{"formula": "Ag2ZnGa2", "sg": "P-3m1, trigonal", "xc": "r2SCAN meta-GGA", "lowest Γ-point phonon frequency excluding acoustic modes (imaginary reported as negative) [cm⁻¹]": 43.09}
{"formula": "CdGaAlSe3Te", "sg": "P1, triclinic", "case": "constrained to the CdInAlSe3Te lattice", "xc": "r2SCAN meta-GGA", "lowest Γ-point phonon frequency excluding acoustic modes (imaginary reported as negative) [cm⁻¹]": 58.39, "mean high-frequency relative permittivity": 6.345, "n_avg (long-wavelength limit, mean over directions)": 2.519}
{"formula": "ordered Cd0.2Hg0.6Zn0.2Se", "sg": "Imm2, orthorhombic", "case": "at 8 GPa", "xc": "PET-OMAD-S (machine-learned potential)", "lowest Γ-point phonon frequency excluding acoustic modes (imaginary reported as negative) [cm⁻¹]": -32.28}
{"formula": "KLaAg2I6", "sg": "R3, rhombohedral", "xc": "DFT (PBEsol)", "lowest Γ-point phonon frequency excluding acoustic modes (imaginary reported as negative) [cm⁻¹]": 20.64, "mean high-frequency relative permittivity": 5.242, "n_avg (long-wavelength limit, mean over directions)": 2.290, "optical birefringence (extraordinary minus ordinary)": -0.005}
{"formula": "ferroelectric LiNbO3", "sg": "R3c", "case": "-0.5% biaxial strain in the (11-20) plane", "xc": "HSE06 hybrid DFT", "lowest Γ-point phonon frequency excluding acoustic modes (imaginary reported as negative) [cm⁻¹]": 153.6}
{"formula": "GaBr2I", "sg": "P63/mmc, hexagonal", "xc": "DFT-LDA", "remark": "doubtful: it relaxed to a cell whose proportions differ from the given one's by over 8%", "lowest Γ-point phonon frequency excluding acoustic modes (imaginary reported as negative) [cm⁻¹]": -25.57}
{"formula": "YNiZn4", "sg": "R3m, rhombohedral", "xc": "HSE06 hybrid DFT", "lowest Γ-point phonon frequency excluding acoustic modes (imaginary reported as negative) [cm⁻¹]": 71.62}
{"formula": "Zr4GaN3", "sg": "Pm-3m, cubic", "xc": "r2SCAN meta-GGA", "lowest Γ-point phonon frequency excluding acoustic modes (imaginary reported as negative) [cm⁻¹]": 117.0}